{"formula": "largely disordered Tl3Mo on amorphous HfO2 with 2 O/nm² between them", "xc": "r2SCAN", "remark": "a learned potential made the glass", "work function of the metal surface exposed by separating the interface [eV]": 3.986, "rigid work of separation [J/m2]": 1.417}
{"formula": "a-ZrO₂–crystalline NbTiC₂ interface, with 2 interfacial O atoms per nm²", "xc": "r2SCAN", "remark": "a learned potential made the glass", "work function of the metal surface exposed by separating the interface [eV]": 5.822, "rigid work of separation [J/m2]": 3.667}
{"formula": "a-ZrO₂–crystalline MoAlN₂ interface, with 4.5 interfacial O atoms per nm²", "xc": "r2SCAN", "remark": "a learned potential made the glass", "work function of the metal surface exposed by separating the interface [eV]": 6.073}
{"formula": "a-HfO₂–crystalline MoTi interface, with 7 interfacial O atoms per nm²", "xc": "r2SCAN", "remark": "a learned potential made the glass", "work function of the metal surface exposed by separating the interface [eV]": 5.136, "rigid work of separation [J/m2]": 3.553}
{"formula": "a-ZrO₂–largely disordered Ba₃Pt interface, with 2 interfacial O atoms per nm²", "xc": "r2SCAN", "remark": "a learned potential made the glass", "work function of the metal surface exposed by separating the interface [eV]": 2.624, "rigid work of separation [J/m2]": 3.186}
{"formula": "crystalline W3Hf on amorphous ZrO2 with 7 O/nm² between them", "xc": "r2SCAN", "remark": "a learned potential made the glass", "work function of the metal surface exposed by separating the interface [eV]": 4.483, "rigid work of separation [J/m2]": 2.702}
{"formula": "a-ZrO₂–crystalline Zr₃VN₄ interface, with 2 interfacial O atoms per nm²", "xc": "r2SCAN", "remark": "a learned potential made the glass", "work function of the metal surface exposed by separating the interface [eV]": 4.715, "rigid work of separation [J/m2]": 4.255}
{"formula": "a-Al₂O₃–Co₃Al interface", "xc": "r2SCAN", "remark": "a learned potential made the glass", "work function of the metal surface exposed by separating the interface [eV]": 4.274, "rigid work of separation [J/m2]": 1.628}
{"formula": "a-ZrO₂–crystalline Cu interface, with 7 interfacial O atoms per nm²", "xc": "r2SCAN", "remark": "a learned potential made the glass", "work function of the metal surface exposed by separating the interface [eV]": 5.256, "rigid work of separation [J/m2]": 2.913}
{"formula": "a-Al₂O₃–Pb₃Cu interface", "xc": "r2SCAN", "remark": "a learned potential made the glass", "work function of the metal surface exposed by separating the interface [eV]": 3.845, "rigid work of separation [J/m2]": 0.201}
{"formula": "a-Al₂O₃–crystalline ReTa interface, with 4.5 interfacial O atoms per nm²", "xc": "r2SCAN", "remark": "a learned potential made the glass", "work function of the metal surface exposed by separating the interface [eV]": 5.131, "rigid work of separation [J/m2]": 2.482}
{"formula": "Ni3Ti on amorphous HfO2", "xc": "r2SCAN", "remark": "a learned potential made the glass", "work function of the metal surface exposed by separating the interface [eV]": 3.951, "rigid work of separation [J/m2]": 2.780}
{"formula": "a-Al₂O₃–Ta₃Pb interface", "xc": "r2SCAN", "remark": "a learned potential made the glass", "work function of the metal surface exposed by separating the interface [eV]": 4.261, "rigid work of separation [J/m2]": 0.594}
{"formula": "a-HfO₂–PdSb interface", "xc": "r2SCAN", "remark": "a learned potential made the glass", "work function of the metal surface exposed by separating the interface [eV]": 4.570, "rigid work of separation [J/m2]": 0.212}
{"formula": "a-ZrO₂–crystalline W₃HfC₄ interface, with 7 interfacial O atoms per nm²", "xc": "r2SCAN", "remark": "a learned potential made the glass", "work function of the metal surface exposed by separating the interface [eV]": 5.436}
{"formula": "a-HfSiO₄–crystalline MoN interface, with 7 interfacial O atoms per nm²", "xc": "r2SCAN", "remark": "a learned potential made the glass", "work function of the metal surface exposed by separating the interface [eV]": 5.984}
{"formula": "Pt3Ir on amorphous HfSiO4", "xc": "r2SCAN", "remark": "a learned potential made the glass", "work function of the metal surface exposed by separating the interface [eV]": 5.335, "rigid work of separation [J/m2]": 0.686}
{"formula": "crystalline Ti3V on amorphous HfO2", "xc": "r2SCAN", "remark": "a learned potential made the glass", "work function of the metal surface exposed by separating the interface [eV]": 4.019, "rigid work of separation [J/m2]": 4.801}
{"formula": "a-HfO₂–largely disordered W₃La interface, with 2 interfacial O atoms per nm²", "xc": "r2SCAN", "remark": "a learned potential made the glass", "work function of the metal surface exposed by separating the interface [eV]": 2.784, "rigid work of separation [J/m2]": 3.367}
{"formula": "a-Al₂O₃–crystalline ZrC interface, with 7 interfacial O atoms per nm²", "xc": "r2SCAN", "remark": "a learned potential made the glass", "work function of the metal surface exposed by separating the interface [eV]": 4.703}
{"formula": "a-HfO₂–crystalline CrNb interface, with 7 interfacial O atoms per nm²", "xc": "r2SCAN", "remark": "a learned potential made the glass", "work function of the metal surface exposed by separating the interface [eV]": 4.984, "rigid work of separation [J/m2]": 3.132}
{"formula": "a-Al₂O₃–crystalline Rh interface, with 7 interfacial O atoms per nm²", "xc": "r2SCAN", "remark": "a learned potential made the glass", "work function of the metal surface exposed by separating the interface [eV]": 6.216, "rigid work of separation [J/m2]": 1.352}
{"formula": "a-Al₂O₃–crystalline TiC interface, with 7 interfacial O atoms per nm²", "xc": "r2SCAN", "remark": "a learned potential made the glass", "work function of the metal surface exposed by separating the interface [eV]": 5.039}
{"formula": "a-Al₂O₃–crystalline Zr₃TaC₄ interface, with 7 interfacial O atoms per nm²", "xc": "r2SCAN", "remark": "a learned potential made the glass", "work function of the metal surface exposed by separating the interface [eV]": 4.690}
{"formula": "a-ZrO₂–crystalline Ag₃Ni interface, with 4.5 interfacial O atoms per nm²", "xc": "r2SCAN", "remark": "a learned potential made the glass", "work function of the metal surface exposed by separating the interface [eV]": 5.488, "rigid work of separation [J/m2]": 2.523}
{"formula": "a-ZrO₂–crystalline Hf₃YC₄ interface, with 7 interfacial O atoms per nm²", "xc": "r2SCAN", "remark": "a learned potential made the glass", "work function of the metal surface exposed by separating the interface [eV]": 5.114}
{"formula": "a-Al₂O₃–largely disordered BeW interface, with 7 interfacial O atoms per nm²", "xc": "r2SCAN", "remark": "a learned potential made the glass", "work function of the metal surface exposed by separating the interface [eV]": 4.705}
{"formula": "a-Al₂O₃–CrMn interface", "xc": "r2SCAN", "remark": "a learned potential made the glass", "work function of the metal surface exposed by separating the interface [eV]": 4.042, "rigid work of separation [J/m2]": 2.630}
{"formula": "a-HfO₂–crystalline TaTiN₂ interface, with 2 interfacial O atoms per nm²", "xc": "r2SCAN", "remark": "a learned potential made the glass", "work function of the metal surface exposed by separating the interface [eV]": 4.516, "rigid work of separation [J/m2]": 3.652}
{"formula": "a-HfO₂–Tc₃Ru interface", "xc": "r2SCAN", "remark": "a learned potential made the glass", "work function of the metal surface exposed by separating the interface [eV]": 4.271, "rigid work of separation [J/m2]": 2.522}
{"formula": "a-HfO₂–crystalline Ti interface, with 2 interfacial O atoms per nm²", "xc": "r2SCAN", "remark": "a learned potential made the glass", "work function of the metal surface exposed by separating the interface [eV]": 4.049, "rigid work of separation [J/m2]": 4.645}
{"formula": "a-ZrO₂–crystalline HfLu interface", "xc": "r2SCAN", "remark": "a learned potential made the glass", "work function of the metal surface exposed by separating the interface [eV]": 3.518, "rigid work of separation [J/m2]": 5.022}